Computed values

Formula & Symmetry & System & Method & Remark & Equilibrium activation energy for diffusion by the Os vacancy mechanism, relative to its most stable site (Os-rich limit) [eV] & Equilibrium activation energy Q for diffusion via Al vacancies in the Os-rich limit, measured from its lowest-energy site [eV] & Equilibrium activation energy Q for diffusion via Os vacancies in the Al-rich limit, measured from its lowest-energy site [eV] & Equilibrium activation energy for diffusion by the Al vacancy mechanism, relative to its most stable site (Al-rich limit) [eV] \\
\hline
OsAl & Pm-3m, #221 & Ca solute, chemical potentials bounded by the elemental phases or spontaneous vacancy formation, competing compounds not considered & RPBE on r2SCAN geometries & the same calculation in r2SCAN missed its lab check; this route is in doubt & 3.58 & 6.11 & 2.86 & 8.28 \\